Compound	Symmetry	Case	Theory	Result
fluorite-type CoSi2	Fm-3m, cubic	-	PET-OMat-S (machine-learned potential)	min. optical phonon freq. at Γ (imag. as negative) 318.5 cm^-1
WNbC	R3m	-	PET-MAD-S 1.6 (machine-learned potential)	min. optical phonon freq. at Γ (imag. as negative) 142.6 cm^-1
tetragonal TeMoO6	P4mm, tetragonal	-	MACE-MPA-0 (machine-learned potential)	min. optical phonon freq. at Γ (imag. as negative) -98.75 cm^-1
delafossite InCuO2	-	-0.5% biaxial strain in the (10-10) plane	PET-OMat-S (machine-learned potential)	min. optical phonon freq. at Γ (imag. as negative) 125.7 cm^-1
cubic NiCuV6	Pm-3, cubic	-	DFT-PBE	min. optical phonon freq. at Γ (imag. as negative) 146.8 cm^-1
hexagonal Zn3K2N2Te	P6/mmm, hexagonal	-	MACE-MPA-0 (machine-learned potential)	min. optical phonon freq. at Γ (imag. as negative) -49.33 cm^-1
MnCoPtNi	Pmmm	-	vdW-DF2	min. optical phonon freq. at Γ (imag. as negative) 97.11 cm^-1
In3GaP4	P-43m	-	DFT-PBEsol	min. optical phonon freq. at Γ (imag. as negative) 66.09 cm^-1
InSb-I	-	-1% uniaxial strain along [111]	DFT-r2SCAN	min. optical phonon freq. at Γ (imag. as negative) 174.5 cm^-1
double perovskite TaGaSr2O6	Fm-3m, cubic	+2% biaxial strain in the (110) plane	DFT-PBEsol	min. optical phonon freq. at Γ (imag. as negative) -112.6 cm^-1; average high-frequency dielectric constant 4.563; long-wavelength refractive index n∞ averaged over polarisation directions 2.136
rock-salt SiC	Fm-3m	+1% biaxial strain in the (001) plane	PET-MAD-S 1.6 (machine-learned potential)	min. optical phonon freq. at Γ (imag. as negative) 342.1 cm^-1
chalcopyrite MgSiN2	-	+0.75% biaxial strain in the (001) plane	DFT-PBE	min. optical phonon freq. at Γ (imag. as negative) 282.4 cm^-1; average high-frequency dielectric constant 4.465